At the HSE06 level, a neutral B interstitial in Sc2Co3Al [R-3m] (24-atom cell, from the pure elements) (remark: doubtful: it includes the strain energy of another functional's geometry) shows a formation enthalpy of -0.6 eV.
At the r²SCAN level, ZnBeSiGeAs4 [I-4] shows a volume per atom of 21 Å³/atom.